Calculated properties

V2Ni3Ga in Cmmm, orthorhombic; DFT (r2SCAN); wavelength of the reflectance dip 630 nm; dip reflectivity R_dip 54 %
ScIr2 in P63/mmc, hexagonal; DFT (r2SCAN); wavelength of the reflectance dip 740 nm; dip reflectivity R_dip 60 %
SrCa5Ga6 in Cmmm, orthorhombic; DFT (r2SCAN); wavelength of the reflectance dip 480 nm; dip reflectivity R_dip 46 %
TaFe4Co in F-43m, cubic; DFT (r2SCAN); wavelength of the reflectance dip 410 nm; dip reflectivity R_dip 50 %
stannite Cu2CdSnSe4 in I-42m; DFT (r2SCAN); wavelength of the reflectance dip 600 nm; dip reflectivity R_dip 24 %
Zr4Ru3Ir in Pmmm, orthorhombic; DFT (r2SCAN); wavelength of the reflectance dip 480 nm; dip reflectivity R_dip 46 %
BaMgZn3 in P42/mmc, tetragonal; DFT (r2SCAN); wavelength of the reflectance dip 740 nm; dip reflectivity R_dip 58 %
La2PdCu3 in Fmmm, orthorhombic; DFT (r2SCAN); wavelength of the reflectance dip 580 nm; dip reflectivity R_dip 41 %
MgTi4Zn5 in P4/mmm, tetragonal; DFT (r2SCAN); wavelength of the reflectance dip 560 nm; dip reflectivity R_dip 51 %
Pd4Zn5Al in C2/m, monoclinic; DFT (r2SCAN); wavelength of the reflectance dip 410 nm; dip reflectivity R_dip 35 %
Y8Sb3Te4S in R-3m, rhombohedral; r2SCAN+rVV10; wavelength of the reflectance dip 720 nm; dip reflectivity R_dip 24 %
ScHfPSe in R3m, rhombohedral; DFT (r2SCAN); wavelength of the reflectance dip 490 nm; dip reflectivity R_dip 31 %